Simulation summary

r2SCAN ΔSCF on r2SCAN+rVV10 geometries predicts that a surface In atom (bonded to 5 O, and to N of the adsorbate; 1.1 Å below the adsorbate-free surface's top heavy atom; one of 2 alike) beside the adsorbed product of the step O-H* + Sn(NMe2)4 → O-Sn(NMe2)3* + HNMe2 on hydroxylated bixbyite In2O3(111), with 3.4 bridging OH per nm² (coverage 0.56 per nm²) (remark: its lab check passed, but had no case like this; its calibration, in a metal, may not carry over; the product may have lower forms) has a BE(In 3d5/2) relative to E_vac of the surface prior to adsorption (single-line experimental calibration) of 448.16 eV.